Simulation summary

| Compound | System | Method | Remark | Result |
|---|---|---|---|---|
| single PtSe2 sheet on a polar monolayer Al2Se3 substrate of the α-In2Se3 structure type | (1×1) on (1×1), polar sheet strained to be commensurate, on flipping its out-of-plane polarisation from away to towards PtSe2 | HSE06-D3(BJ) on r2SCAN+rVV10 geometries | not checked against measurements | area-normalised change in total energy 1.07 meV Å⁻²; change in the vacuum electrostatic potential offset V_top − V_bottom 4.026 V |
| single SnS2 sheet on a polar monolayer Al2Se3 substrate of the α-In2Se3 structure type | (1×1) on (1×1), polar sheet strained to be commensurate, on flipping its out-of-plane polarisation from away to towards SnS2 | optB86b-vdW | not checked against measurements; rough, as the gap is nearly or fully closed; sensitive to the choice of valence shells | area-normalised change in total energy -0.94 meV Å⁻² |
| bilayer heterojunction with a GaS top layer and a polar CuBiP2S6 bottom layer | supercell √3×√3 over 1×1, rotated 30°, polar layer adapted to fit, change from the polar dipole pointing away from GaS to pointing toward GaS | r2SCAN+rVV10 | not checked against measurements | area-normalised change in total energy -1.11 meV Å⁻²; change in the vacuum electrostatic potential offset V_top − V_bottom 0.611 V; conduction-band offset shift Δ[E_c(GaS) − E_c(polar layer)] -0.300 eV; change in the interlayer electrostatic potential offset (mean over GaS atoms minus mean over polar-layer atoms) 0.336 V |